Q: What does hybrid DFT (HSE06) give for AlAs (temperature: 300)?
A: The lattice thermal conductivity along c at 300 K by the Boltzmann equation in HSE06 is 97.84 W/(m K).
Experimentally, AlAs (F-43m) has a thermal conductivity of 0.91 W/(cm K) (zincblende, 300 K).

Q: What does hybrid DFT (HSE06) give for Cu2ZnSiTe2S2 [#5] (temperature: 300)?
A: The lattice thermal conductivity along c at 300 K by the Boltzmann equation in HSE06 is 4.89 W/(m K).

Q: What does hybrid DFT (HSE06) give for hexagonal perovskite Ba5Ta4O15 (temperature: 300)?
A: The lattice thermal conductivity along c at 300 K by the Boltzmann equation in HSE06 is 1.72 W/(m K).

Task: estimate the hybrid DFT (HSE06) result for MgAl2SiN4 [#31] (temperature: 300).
Answer: lattice thermal conductivity along c at 300 K by the Boltzmann equation in HSE06 105.66 W/(m K)